Simulation summary

MS0 predicts that hexagonal Nb12AlSi5C6 (P-62m) has a formation energy per atom of -0.48 eV per atom.
SevenNet-l3i5 (machine-learned potential) predicts that monoclinic Ni2AlSi2Ge (P2_1) has a formation energy per atom of -0.39 eV per atom.
N12 predicts that Sr2MgS2I2 (I4/mmm) has a formation energy per atom of -1.55 eV per atom.
PBEsol+D3(BJ) gives tetragonal KGaTe2 (I-42d) (remark: doubtful: it relaxed to a cell whose proportions differ from the given one's by over 8%) a formation energy per atom of -0.59 eV per atom.
WC predicts that GaAlNP (P3m1) (remark: doubtful: it includes the strain energy of another functional's geometry) has a formation energy per atom of -0.48 eV per atom.
WC predicts that tetragonal Ti4TaN4 (I4/m) (remark: doubtful: it includes the strain energy of another functional's geometry) has a formation energy per atom of -1.90 eV per atom.
r2SCAN+rVV10 gives monoclinic Y2Co2In (C2/c) a formation energy per atom of -0.26 eV per atom.
DFT (r2SCAN) predicts that monoclinic Ti4TaMn (C2/m) has a formation energy per atom of -0.02 eV per atom.